Calculated properties

magnesium on cadmium selenide (10-10)
functional: r2SCAN with HSE06 band edges
remark: this method failed a lab check: a barrier's change between two contacts on one III–V crystal; this method failed a lab check: a barrier's change between two nitrides or other such compounds on Si or Ge
electron barrier: -0.357 eV
hole barrier: 1.77 eV